We ran HSEsol on a sheet of InI (+1.6% biaxial strain in its plane) and found that its calculated band-gap energy is 2.6 eV.